{"formula": "KCuTe", "sg": "P63/mmc", "case": "Cd substituting for Cu, 1 in 8", "xc": "DFT-PBEsol", "remark": "doubtful: the moment doesn't fit the electron count, so bands are partly filled on this k-mesh", "net spin magnetic moment per cell [μB]": 0.538, "max. atomic spin moment m_s [μB]": 0.066}
{"formula": "CaCrP2O7", "sg": "P-1", "case": "neutral O vacancy (site 1 of 7), 44-atom cell", "xc": "rMS-RPBEl", "remark": "not the ground state", "net spin magnetic moment per cell [μB]": 16, "max. atomic spin moment m_s [μB]": 3.733}
{"formula": "MnKCl3", "sg": "P-1, triclinic", "case": "iron-for-manganese substitution, on 1 of 6 sublattice sites", "xc": "DFT-r2SCAN", "net spin magnetic moment per cell [μB]": 1, "max. atomic spin moment m_s [μB]": 4.393}
{"formula": "PbK2O3", "sg": "Cmc2_1, orthorhombic", "case": "phosphorus-for-oxygen substitution (next to 2 Pb), on 1 of 18 sublattice sites", "xc": "DFT-PBEsol", "net spin magnetic moment per cell [μB]": 1, "max. atomic spin moment m_s [μB]": 0.449}
{"formula": "CaSiN2", "sg": "I-42d", "case": "Bi substituting for Si, 1 in 16", "xc": "DFT (LDA)", "net spin magnetic moment per cell [μB]": 1, "max. atomic spin moment m_s [μB]": 0.179}
{"formula": "TiHfGe2O8", "sg": "Cm, monoclinic", "case": "neutral germanium-site vacancy (site 1 of 2), 36-atom simulation cell", "xc": "r²SCAN+rVV10", "net spin magnetic moment per cell [μB]": 4, "max. atomic spin moment m_s [μB]": 1.310}
{"formula": "SnFe2ScO6", "sg": "R3, rhombohedral", "case": "antimony-for-tin substitution, on 1 of 4 sublattice sites", "xc": "DFT-HSE06", "remark": "doubtful: the cells may be in different spin or electronic states, so their differences needn't come from the stated change", "net spin magnetic moment per cell [μB]": 3}
{"formula": "CrLiRbO4", "sg": "P31c, trigonal", "case": "fluorine-for-oxygen substitution (5-fold site), F doping level: 12.5%", "xc": "PBEsol+SOC", "net spin magnetic moment per cell [μB]": 0.999, "max. atomic spin moment m_s [μB]": 0.846, "largest absolute orbital contribution to an atom's magnetic moment [μB]": 0.085}
{"formula": "Na3PoF", "sg": "Pm-3m", "case": "neutral F vacancy, 40-atom cell", "xc": "DFT-r2SCAN", "remark": "doubtful: the moment doesn't fit the electron count, so bands are partly filled on this k-mesh", "net spin magnetic moment per cell [μB]": 0.750, "max. atomic spin moment m_s [μB]": 0.011}
{"formula": "KHO", "sg": "P2_1/c, monoclinic", "case": "neutral copper interstitial defect, 24-atom simulation cell", "xc": "DFT-r2SCAN", "net spin magnetic moment per cell [μB]": 1, "max. atomic spin moment m_s [μB]": 0.119}
{"formula": "NbCsCl6", "sg": "R-3m, rhombohedral", "case": "titanium-for-niobium substitution, on 1 of 4 sublattice sites", "xc": "DFT-PBEsol", "net spin magnetic moment per cell [μB]": 1, "max. atomic spin moment m_s [μB]": 0.112}
{"formula": "KGdTe2", "sg": "R-3m", "case": "neutral H interstitial, 28-atom cell", "xc": "DD-r²SCANH", "net spin magnetic moment per cell [μB]": 48, "max. atomic spin moment m_s [μB]": 7.075}
{"formula": "Rh2O3(II)-type Al2O3", "case": "tellurium-for-aluminum substitution, on 1 of 16 sublattice sites", "xc": "SCAN+rVV10", "net spin magnetic moment per cell [μB]": 0.998, "max. atomic spin moment m_s [μB]": 0.424}
{"formula": "SrAlNbO5", "sg": "C2/c", "case": "Cd substituting for Al, 1 in 4", "xc": "DFT-r2SCAN", "net spin magnetic moment per cell [μB]": 1, "max. atomic spin moment m_s [μB]": 0.237}
{"formula": "Ni2SiO4 spinel", "case": "platinum-for-nickel substitution, on 1 of 8 sublattice sites", "xc": "PBEsol+SOC", "net spin magnetic moment per cell [μB]": 13.91, "max. atomic spin moment m_s [μB]": 1.555, "largest absolute orbital contribution to an atom's magnetic moment [μB]": 0.147}
{"formula": "MnBaS2O8", "sg": "R-3, rhombohedral", "case": "hydrogen-for-oxygen substitution (3-fold site), on 1 of 32 sublattice sites", "xc": "r²SCAN+rVV10", "net spin magnetic moment per cell [μB]": 19, "max. atomic spin moment m_s [μB]": 4.449}
{"formula": "MgRb3H5", "sg": "I4/mcm, tetragonal", "case": "bismuth-for-magnesium substitution, on 1 of 4 sublattice sites", "xc": "WC", "net spin magnetic moment per cell [μB]": 1, "max. atomic spin moment m_s [μB]": 0.180}
{"formula": "In2S2Te", "sg": "I4_1md, tetragonal", "case": "arsenic-for-sulfur substitution, on 1 of 12 sublattice sites", "xc": "DFT-r2SCAN", "remark": "doubtful", "net spin magnetic moment per cell [μB]": 0.333, "max. atomic spin moment m_s [μB]": 0.121}
{"formula": "Sr2BaO", "sg": "Fd-3m, cubic", "case": "hafnium-for-strontium substitution, on 1 of 16 sublattice sites", "xc": "MS-PBEl", "remark": "doubtful: the moment doesn't fit the electron count, so bands are partly filled on this k-mesh", "net spin magnetic moment per cell [μB]": 5.106, "max. atomic spin moment m_s [μB]": 0.100}
{"formula": "CsTe", "sg": "Pbam, orthorhombic", "case": "barium-for-cesium substitution, Ba doping level: 6.25%", "xc": "DFT-r2SCAN", "net spin magnetic moment per cell [μB]": 1, "max. atomic spin moment m_s [μB]": 0.160}
{"formula": "Na3VF6", "sg": "P21/c", "case": "Mg substituting for V, 1 in 4", "xc": "DFT-r2SCAN", "net spin magnetic moment per cell [μB]": 5, "max. atomic spin moment m_s [μB]": 1.435}
{"formula": "BaP3", "sg": "C2/m", "case": "Sn substituting for P (3-fold site), 1 in 24", "xc": "AM05", "remark": "doubtful", "net spin magnetic moment per cell [μB]": 0.302, "max. atomic spin moment m_s [μB]": 0.044}
{"formula": "CdAg2GeS4", "sg": "I-42m, tetragonal", "case": "manganese-for-silver substitution, on 1 of 8 sublattice sites", "xc": "DFT (LDA)", "remark": "doubtful: the moment doesn't fit the electron count, so bands are partly filled on this k-mesh", "net spin magnetic moment per cell [μB]": 4.575, "max. atomic spin moment m_s [μB]": 4.476}
{"formula": "Co3Ir4Fe", "sg": "I4/mmm, tetragonal", "case": "neutral antisite iron on the iridium sublattice, 32-atom simulation cell", "xc": "DFT-PBEsol", "remark": "doubtful", "net spin magnetic moment per cell [μB]": 18.74}
{"formula": "CoCsC4O4", "sg": "I-4, tetragonal", "case": "nitrogen-for-oxygen substitution, on 1 of 16 sublattice sites", "xc": "DFT-PBEsol", "net spin magnetic moment per cell [μB]": 1, "max. atomic spin moment m_s [μB]": 0.436}
{"formula": "MgGeP2", "sg": "I-42d, tetragonal", "case": "silver-for-germanium substitution, Ag doping level: 12.5%", "xc": "DFT-PBEsol", "remark": "doubtful: the cell isn't fully relaxed", "net spin magnetic moment per cell [μB]": 0.000, "max. atomic spin moment m_s [μB]": 0.000}
{"formula": "CdFr2Te2", "sg": "Ibam, orthorhombic", "case": "indium-for-cadmium substitution, on 1 of 6 sublattice sites", "xc": "DFT-PBEsol", "remark": "doubtful: the moment doesn't fit the electron count, so bands are partly filled on this k-mesh", "net spin magnetic moment per cell [μB]": 0.892, "max. atomic spin moment m_s [μB]": 0.171}
{"formula": "Mg2ZrTiN4", "sg": "P2/m", "case": "neutral Zr vacancy, 48-atom cell", "xc": "PBEsol+SOC", "net spin magnetic moment per cell [μB]": 1.953, "max. atomic spin moment m_s [μB]": 0.301, "largest absolute orbital contribution to an atom's magnetic moment [μB]": 0.000}
{"formula": "Mn2CaI6", "sg": "C2/m, monoclinic", "xc": "rVV10", "net spin magnetic moment per cell [μB]": 30, "max. atomic spin moment m_s [μB]": 4.533}
{"formula": "Ge2ZrTiO6", "sg": "R3m, rhombohedral", "case": "gallium-for-germanium substitution (site 2 of 2), on 1 of 6 sublattice sites", "xc": "DFT (LDA)", "remark": "doubtful: the moment doesn't fit the electron count, so bands are partly filled on this k-mesh", "net spin magnetic moment per cell [μB]": 0.876, "max. atomic spin moment m_s [μB]": 0.338}
{"formula": "SnLa2CaO6", "sg": "R-3, rhombohedral", "case": "tantalum-for-tin substitution, on 1 of 4 sublattice sites", "xc": "DFT (LDA)", "net spin magnetic moment per cell [μB]": 0.999, "max. atomic spin moment m_s [μB]": 0.416}
{"formula": "Rb5CoTeO2", "sg": "P4/mmm", "case": "neutral Rb vacancy (10-fold site), 36-atom cell", "xc": "DFT-PBEsol", "net spin magnetic moment per cell [μB]": 9, "max. atomic spin moment m_s [μB]": 1.788}